Simulation summary

1. Rh in Fm-3m, free-standing 1.1 nm thick (111) film, 5 atomic layers, with 8 F atoms/nm² adsorbed in an ordered layer on the top face, 300 K, current along [10-1]: RPBE on rescaled r²SCAN geometries (remark: not checked against measurements) width-normalised Sharvin conductance GSh/W 21.0 G₀/nm, ballistic conductance normalised to cross-sectional area 1.46 ×10¹⁵ S/m², ballistic conductance per area normalized to the bulk value 0.647, conductivity relative to bulk at the same constant relaxation time 0.457
2. ruthenium metal (Ru) in P6₃/mmc, self-supporting film (orientation (0001), thickness 0.85 nm), 4 atomic layers, 300 K, current along [1-100]: RPBE on rescaled r²SCAN geometries (remark: not checked against measurements) width-normalised Sharvin conductance GSh/W 20.0 G₀/nm, ballistic conductance normalised to cross-sectional area 1.80 ×10¹⁵ S/m², ballistic conductance per area normalized to the bulk value 1.30, conductivity relative to bulk at the same constant relaxation time 0.977
3. copper (Cu) in Fm3̄m, self-supporting film (orientation (100), thickness 1.07 nm), 6 atomic layers, with 7.8 F atoms/nm² adsorbed in an ordered layer on the top face, 300 K, current along [001]: PBEsol on rescaled r²SCAN geometries (remark: not checked against measurements) width-normalised Sharvin conductance GSh/W 7.83 G₀/nm, ballistic conductance normalised to cross-sectional area 0.568 ×10¹⁵ S/m², ballistic conductance per area normalized to the bulk value 0.508, conductivity relative to bulk at the same constant relaxation time 0.367, ballistic conductance normalized to the clean-film value in the same crystallographic direction 0.556
4. iridium (Ir) in Fm3̄m, self-supporting film (orientation (111), thickness 1.11 nm), 5 atomic layers, with 7.8 N atoms/nm² adsorbed in an ordered layer on the top face, 300 K, current along [1-21]: PBEsol on rescaled r²SCAN geometries (remark: not checked against measurements) ballistic-limit G/W (chemical potential shift Δμ = -0.2 eV) 20.0 G₀/nm, ballistic-limit G/W (chemical potential shift Δμ = -0.1 eV) 21.1 G₀/nm, ballistic-limit G/W (chemical potential shift Δμ = +0.1 eV) 19.6 G₀/nm, ballistic-limit G/W (chemical potential shift Δμ = +0.2 eV) 20.2 G₀/nm
5. moly disilicide (MoSi₂) in I4/mmm, self-supporting film (orientation (101), thickness 1.78 nm), 18 atomic layers, both faces Si-terminated and cut 0.99 Å above the next Mo layer, 300 K, current along [010]: PBEsol + non-self-consistent spin-orbit coupling on rescaled r²SCAN geometries (remark: not checked against measurements) ballistic-limit G/W (chemical potential shift Δμ = -0.2 eV) 10.2 G₀/nm, ballistic-limit G/W (chemical potential shift Δμ = -0.1 eV) 9.01 G₀/nm, ballistic-limit G/W (chemical potential shift Δμ = +0.1 eV) 7.65 G₀/nm, ballistic-limit G/W (chemical potential shift Δμ = +0.2 eV) 6.60 G₀/nm
6. scandium trialuminide (Al₃Sc) in Pm3̄m, self-supporting film (orientation (111), thickness 1.89 nm), 8 atomic layers, with 3.5 F atoms/nm² adsorbed in an ordered layer on the top face, 300 K, current along [1-21]: DFT-r2SCAN (remark: not checked against measurements) ballistic-limit G/W (chemical potential shift Δμ = -0.2 eV) 8.73 G₀/nm, ballistic-limit G/W (chemical potential shift Δμ = -0.1 eV) 7.93 G₀/nm, ballistic-limit G/W (chemical potential shift Δμ = +0.1 eV) 8.07 G₀/nm, ballistic-limit G/W (chemical potential shift Δμ = +0.2 eV) 8.12 G₀/nm
7. titanium disilicide (TiSi₂) in Fddd, self-supporting film (orientation (001), thickness 1.7 nm), with a the shortest axis and c the longest, 8 atomic layers, with 5.1 O atoms/nm² adsorbed in an ordered layer on the top face, 300 K, current along [100]: RPBE on rescaled r²SCAN geometries (remark: not checked against measurements) ballistic-limit G/W (chemical potential shift Δμ = -0.2 eV) 12.2 G₀/nm, ballistic-limit G/W (chemical potential shift Δμ = -0.1 eV) 11.9 G₀/nm, ballistic-limit G/W (chemical potential shift Δμ = +0.1 eV) 10.9 G₀/nm, ballistic-limit G/W (chemical potential shift Δμ = +0.2 eV) 11.2 G₀/nm
8. molybdenum monophosphide (MoP) in P6̄m2, self-supporting film (orientation (101̄0), thickness 1.68 nm), 12 atomic layers, unlike faces with the top one P-terminated, 300 K, current along [0001]: PBEsol on rescaled r²SCAN geometries (remark: not checked against measurements) width-normalised Sharvin conductance GSh/W 11.9 G₀/nm, ballistic conductance normalised to cross-sectional area 0.553 ×10¹⁵ S/m², ballistic conductance per area normalized to the bulk value 0.729, conductivity relative to bulk at the same constant relaxation time 0.458
9. aluminium (Al) in Fm3̄m, self-supporting film (orientation (111), thickness 0.69 nm), 3 atomic layers, with 7.3 H atoms/nm² adsorbed in an ordered layer on the top face, 300 K, current along [1-21]: PBEsol on rescaled r²SCAN geometries (remark: not checked against measurements) ballistic-limit G/W (chemical potential shift Δμ = -0.2 eV) 7.53 G₀/nm, ballistic-limit G/W (chemical potential shift Δμ = -0.1 eV) 8.25 G₀/nm, ballistic-limit G/W (chemical potential shift Δμ = +0.1 eV) 7.84 G₀/nm, ballistic-limit G/W (chemical potential shift Δμ = +0.2 eV) 8.40 G₀/nm
10. Mo in Im-3m, free-standing 0.73 nm thick (111) film, 8 atomic layers, with 5.8 F atoms/nm² adsorbed in an ordered layer on the top face, 300 K, current along [1-21]: RPBE on rescaled r²SCAN geometries (remark: not checked against measurements) width-normalised Sharvin conductance GSh/W 5.79 G₀/nm, ballistic conductance normalised to cross-sectional area 0.613 ×10¹⁵ S/m², ballistic conductance per area normalized to the bulk value 0.506, conductivity relative to bulk at the same constant relaxation time 0.158, ballistic conductance normalized to the clean-film value in the same crystallographic direction 0.805
11. NiSi in Pnma, free-standing 0.77 nm thick (100) film, 12 atomic layers, both faces Si-terminated and cut 0.87 Å above the next Ni layer, 300 K, current along [001]: RPBE on rescaled r²SCAN geometries (remark: not checked against measurements) width-normalised Sharvin conductance GSh/W 3.86 G₀/nm, ballistic conductance normalised to cross-sectional area 0.384 ×10¹⁵ S/m², ballistic conductance per area normalized to the bulk value 0.783, conductivity relative to bulk at the same constant relaxation time 0.286
12. nickel monoaluminide (NiAl) in Pm3̄m, self-supporting film (orientation (100), thickness 0.72 nm), 5 atomic layers, both faces Al-terminated, with 6.1 H atoms/nm² adsorbed in an ordered layer on the top face, 300 K, current along [010]: RPBE on rescaled r²SCAN geometries (remark: not checked against measurements) width-normalised Sharvin conductance GSh/W 7.47 G₀/nm, ballistic conductance normalised to cross-sectional area 0.794 ×10¹⁵ S/m², ballistic conductance per area normalized to the bulk value 0.823, conductivity relative to bulk at the same constant relaxation time 0.870
13. cobalt monoaluminide (CoAl) in Pm3̄m, self-supporting film (orientation (111), thickness 3.02 nm), 37 atomic layers, both faces Al-terminated, 300 K, current along [10-1]: RPBE on rescaled PBEsol geometries (remark: not checked against measurements) ballistic-limit G/W (chemical potential shift Δμ = -0.2 eV) 15.6 G₀/nm, ballistic-limit G/W (chemical potential shift Δμ = -0.1 eV) 16.2 G₀/nm, ballistic-limit G/W (chemical potential shift Δμ = +0.1 eV) 16.0 G₀/nm, ballistic-limit G/W (chemical potential shift Δμ = +0.2 eV) 19.7 G₀/nm
14. RuAl in Pm-3m, free-standing 0.63 nm thick (110) film, 3 atomic layers, with 7.9 N atoms/nm² adsorbed in an ordered layer on the top face, 300 K, current along [001]: PBEsol on rescaled r²SCAN geometries (remark: not checked against measurements) ballistic-limit G/W (chemical potential shift Δμ = -0.2 eV) 8.53 G₀/nm, ballistic-limit G/W (chemical potential shift Δμ = -0.1 eV) 8.74 G₀/nm, ballistic-limit G/W (chemical potential shift Δμ = +0.1 eV) 5.23 G₀/nm, ballistic-limit G/W (chemical potential shift Δμ = +0.2 eV) 5.71 G₀/nm
15. Os in P63/mmc, free-standing 4.97 nm thick (0001) film, 23 atomic layers, 300 K, current along [1-100]: PBEsol on rescaled r²SCAN geometries (remark: not checked against measurements) ballistic-limit G/W (chemical potential shift Δμ = -0.2 eV) 75.3 G₀/nm, ballistic-limit G/W (chemical potential shift Δμ = -0.1 eV) 74.8 G₀/nm, ballistic-limit G/W (chemical potential shift Δμ = +0.1 eV) 77.1 G₀/nm, ballistic-limit G/W (chemical potential shift Δμ = +0.2 eV) 76.6 G₀/nm
16. gold (Au) in Fm3̄m, self-supporting film (orientation (111), thickness 0.95 nm), 4 atomic layers, 300 K, current along [10-1]: RPBE on rescaled r²SCAN geometries (remark: not checked against measurements) ballistic-limit G/W (chemical potential shift Δμ = -0.2 eV) 11.0 G₀/nm, ballistic-limit G/W (chemical potential shift Δμ = -0.1 eV) 11.1 G₀/nm, ballistic-limit G/W (chemical potential shift Δμ = +0.1 eV) 11.7 G₀/nm, ballistic-limit G/W (chemical potential shift Δμ = +0.2 eV) 11.7 G₀/nm